Formula  Case  Method  Remark  Segregation energy from its most stable site in bulk Ru (negative if bound) (mean per solute atom) [eV]
O at the asymmetric 77° grain boundary (9 -5 -4 -3)/(-3 8 -5 -7) in hcp Ru  lowest arrangement found, 4.35 solute atoms per nm²  DFT (r2SCAN)  not checked against measurements  -2.42